PBEsol+DMFT run on Fe2Si in P-3m1, +0.5% (0001) biaxial strain finished: largest lasting moment of a d shell in the paramagnet = 2.301 μB, largest instantaneous moment of a d shell = 2.573 μB
PBEsol+DMFT run on TaRh3 in R-3m finished: largest lasting moment of a d shell in the paramagnet = 0.054 μB, largest instantaneous moment of a d shell = 1.264 μB, mass enhancement of the quasiparticles = 1.131
PBEsol+DMFT run on AgNiY2 in Amm2, fixed Y2PtAg cell finished: largest lasting moment of a d shell in the paramagnet = 0.040 μB, largest instantaneous moment of a d shell = 0.999 μB, mass enhancement of the quasiparticles = 1.073
PBEsol+DMFT run on Ru4V3Zr in P4/mmm finished: largest lasting moment of a d shell in the paramagnet = 1.026 μB, largest instantaneous moment of a d shell = 2.108 μB, mass enhancement of the quasiparticles = 1.511
PBEsol+DMFT run on Ni3CoFe2 in P2/m finished: largest lasting moment of a d shell in the paramagnet = 2.324 μB, largest instantaneous moment of a d shell = 2.636 μB
PBEsol+DMFT run on Rh in R-3m finished: largest lasting moment of a d shell in the paramagnet = 0.144 μB, largest instantaneous moment of a d shell = 1.330 μB, mass enhancement of the quasiparticles = 1.238
PBEsol+DMFT run on Cu3Co in R-3m finished: largest lasting moment of a d shell in the paramagnet = 0.974 μB, largest instantaneous moment of a d shell = 1.646 μB, mass enhancement of the quasiparticles = 2.628
PBEsol+DMFT run on PtV2S4Se2 in C2/m finished: largest lasting moment of a d shell in the paramagnet = 0.064 μB, largest instantaneous moment of a d shell = 1.768 μB, mass enhancement of the quasiparticles = 1.079
PBEsol+DMFT run on AlCoRuMn in F-43m finished: largest lasting moment of a d shell in the paramagnet = 2.989 μB, largest instantaneous moment of a d shell = 3.280 μB
PBEsol+DMFT run on RuNaO3 in P21/m finished: largest lasting moment of a d shell in the paramagnet = 0.724 μB, largest instantaneous moment of a d shell = 1.724 μB, mass enhancement of the quasiparticles = 1.741
PBEsol+DMFT run on AgPdSc2 in Fm-3m finished: largest lasting moment of a d shell in the paramagnet = 0.000 μB, largest instantaneous moment of a d shell = 0.741 μB, mass enhancement of the quasiparticles = 1.004
PBEsol+DMFT run on GaNb2C MAX phase finished: largest lasting moment of a d shell in the paramagnet = 0.070 μB, largest instantaneous moment of a d shell = 1.694 μB, mass enhancement of the quasiparticles = 1.080
PBEsol+DMFT run on Pd7Al in Fm-3m finished: largest lasting moment of a d shell in the paramagnet = 0.080 μB, largest instantaneous moment of a d shell = 0.715 μB, mass enhancement of the quasiparticles = 1.158
PBEsol+DMFT run on AlCoIrNb in F-43m finished: largest lasting moment of a d shell in the paramagnet = 1.485 μB, largest instantaneous moment of a d shell = 1.776 μB
PBEsol+DMFT run on AlPtTi6 in Pm-3 finished: largest lasting moment of a d shell in the paramagnet = 0.247 μB, largest instantaneous moment of a d shell = 1.662 μB, mass enhancement of the quasiparticles = 1.240
PBEsol+DMFT run on Cu2Ca3O5 in Immm finished: largest lasting moment of a d shell in the paramagnet = 0.504 μB, largest instantaneous moment of a d shell = 0.857 μB, mass enhancement of the quasiparticles = 4.715